DFT results

## glassy Ge15Te61S24 (at.%)
r2SCAN+rVV10 results
remark: a learned potential made the glass
mass density: 4.832 g cm⁻³
modulus of elasticity: 19.4 GPa
average coordination number: 2.41
average nearest-neighbor bond length: 2.569 Å
formation energy per atom: -0.0258 eV atom⁻¹